## AlCr (space group P4/nmm)
HSE results
calculated bandgap: 0.0 eV

## PbCaSeS (space group P4mm)
GGA-PBEsol results
mass density: 5.796 g cm⁻³
mean nearest-neighbour (NN) spacing: 2.895 angstrom
lattice constant a: 4.173 angstrom
c-axis length: 11.79 angstrom
mean bond length between the Pb site and its 6 nearest neighbours: 2.950 angstrom

## In<sub>2</sub>AgAu<sub>2</sub>Co (space group R3m), on the lattice of PdAu2AgIn2
r²SCAN results
density of states N(E) averaged over approximately E<sub>F</sub> ± 0.2 eV: 0.576 states/eV per atom
spin polarization near the Fermi level: -43.10 %
largest single-site spin moment (m<sub>max</sub>): 2.092 μ_B

## SnRu<sub>2</sub>Y<sub>3</sub> (space group P4/mmm)
GGA-PBEsol results
elastic tensor component C<sub>33</sub>: 105.3 GPa
elastic tensor component C<sub>44</sub>: 40.20 GPa
Poisson's ratio (Voigt–Reuss–Hill average): 0.336
isotropic aggregate V<sub>P</sub>: 4.346 km s⁻¹
v<sub>t</sub> (polycrystal): 2.162 km s⁻¹
θ<sub>D</sub> from the mean sound velocity: 261.2 K